* Nb5 Pt1 (C2/m): PET-MAD-S 1.6 (machine-learned potential) GH 46.08 GPa, VRH Young's modulus 125.5 GPa, isotropic Poisson ratio (VRH) 0.362, polycrystalline longitudinal sound velocity 4.528 km s⁻¹, polycrystalline shear wave velocity 2.108 km s⁻¹, Debye characteristic temperature from elastic data 271.7 K
* SrMoAsO6 (P312): PET-OMat-S (machine-learned potential) GH 34.31 GPa, VRH Young's modulus 91.97 GPa, elastic stiffness c11 202.7 GPa, elastic stiffness c12 133.6 GPa, elastic stiffness c13 42.91 GPa, elastic stiffness c33 108.6 GPa